crystal; space group; system; method; remark; result
Co2NiGa3; P4/mmm; (110)-oriented surface, 7.9 Å film; HSE06; -; "density of states within about 0.2 eV of the Fermi level 0.285 states/eV per atom; spin polarisation near the Fermi level 10.65 %; largest spin moment on one atom 1.863 μB"
ilmenite nickel titanium oxide; -; (11-20)-oriented surface, 5.0 Å film; HSE06; not the ground state; surface energy 1.36 J/m²
PtCoGe; P3m1; V_Co^× center (4-fold site), 36-atom cell; PBEsol; -; "mean outward shift of the defect site's first shell of neighbours -0.118 Å; largest shift of a host atom 0.327 Å"
Zn2SnSe4; P-42m; Zn_i^× center, 28-atom cell; r²SCAN; -; largest shift of a host atom 0.278 Å
RhHg2; P4/mmm; neutral Rh vacancy, 24-atom cell; MS1; -; density of states within about 0.4 eV of the Fermi level 0.412 states/eV per atom
TiMoSi; P31m; Hf_Ti center, 1 in 9; optB88-vdW; -; density of states within about 0.4 eV of the Fermi level 0.847 states/eV per atom
Ru2Ni6InSi15; Cm; -; HSE12s; -; density of states within about 0.4 eV of the Fermi level 0.192 states/eV per atom
Hf5In3; Cmmm; V_In^× center (next to 8 Hf and 4 In), 32-atom cell; TM; -; density of states within about 0.4 eV of the Fermi level 0.845 states/eV per atom